Computed values

compound	symmetry	functional	volume per atom [A^3/atom]
CdMgZnO3	Cm	PBE	13.7